Calculated properties

clean Ru(0001) compared with amorphous TiO₂ with an OH density of 4.1 nm⁻², initial uptake of bis(ethylcyclopentadienyl)ruthenium after the inhibitor acetylacetone (enol) (100 Pa; a layer with a one-molecule gap in each cell wherever it stays), partial pressure of the precursor: 10 Pa
functional: transition-state theory on optB88-vdW//r2SCAN+rVV10 (no better than guessing on published processes)
remark: r2SCAN+rVV10 missed its lab check on sticking probabilities; first steps on ideal surfaces, not a film's selectivity; one patch of a glass that a learned potential made; this approach missed its lab check on selectivity; uptake on Ru(0001) may be too high
log10 of the ratio of the uptake rate on Ru(0001) to that on TiO₂ at 150 °C: 19.0